[PBEsol ΔSCF on r2SCAN+rVV10 geometries] hydroxylated rutile SnO2(110), 4.7 OH_t and 4.7 OH_b per nm², Sn atom (in C4H12N2Sn; bonded to 2 N, and to 2 O of the surface) of the adsorbed product of the step O-H* + O-Sn(NMe2)3* → (O)2Sn(NMe2)2* + HNMe2 (earlier: Sn(NMe2)4 binds at O-H and loses NMe2 as HNMe2), coverage 0.78 per nm² (remark: not checked against measurements; the product may have lower forms): core-level Sn 3d5/2 binding-energy shift relative to Sn bonded to 4 N in gaseous Sn(NMe2)4 = 0.65 eV